Computed values

compound  case  functional  remark  bond length W-O [Å]  bond length W-H [Å]  shortest bond length W-W [Å]  longest bond length W-W [Å]
W(110), with half a layer of O in threefold hollows (2×1)  surface W atom (bonded to O, H and 10 W; 1.2 Å below the adsorbate-free surface's top heavy atom) beside the adsorbed product of the step MeOH → OMe* + H* (MeOH dissociates at a bond to H), coverage 0.88 per nm²  r2SCAN+rVV10  the product may have lower forms  2.05  2.08  2.64  3.20